Calculated properties

crystal & space group & case & theory & remark & result \\
\hline
La2Bi & I4/mmm & Ta substituting for La (5-fold site), 1 in 20 & revPBE & - & electronic DOS in a window of about ±0.4 eV centered on the Fermi energy 1.117 states/eV per atom \\
orthorhombic MnP & Pnma & (001) surface, 8.8 Å film & r²SCAN & doubtful: it includes the strain energy of another functional's geometry & surface energy 1.64 J m⁻² \\
Sc$_{3}$In$_{2}$N$_{5}$ & C2/m, No. 12 & Ti incorporated on the Sc sublattice (TiSc) (site 1 of 2), doped with 16.7% titanium & GGA-PBE & - & lattice constant a 10.74 Å; lattice parameter b 3.245 Å; c lattice constant 7.918 Å; mean distance between the dopant and its 6 nearest neighbours 2.195 Å; per-atom volume change ΔV/V$_{0}$ -1.343 % \\
V4AlC3 MAX phase & P63/mmc & B substituting for C (site 2 of 2), 16.7% B & GGA-PBEsol & - & electronic DOS in a window of about ±0.4 eV centered on the Fermi energy 0.414 states/eV per atom \\
Zr$_{2}$TiN$_{3}$ & Immm, No. 71 & - & GGA-PBEsol & - & mean atomic volume 11.0 Å³/atom \\
LaLu$_{5}$Al$_{2}$O$_{12}$ & Cm, No. 8 & - & GGA-PBE & doubtful: it includes the strain energy of another functional's geometry & ΔH$_{f}$ -3.32 eV atom⁻¹ \\
hcp Pd & P6$_{3}$/mmc, No. 194 & (10-10) surface plane, d$_{slab}$ = 7.1 Å & GGA-PBEsol & - & average distance from each atom to its closest neighbor 2.657 Å; film thickness (nucleus to nucleus) 4.644 Å; shortest interatomic distance 2.657 Å \\
Cd$_{2}$PCl & R3m, No. 160 & (11-20) surface plane, d$_{slab}$ = 8.6 Å & r2SCAN+D4 & - & ionization potential 5.51 eV \\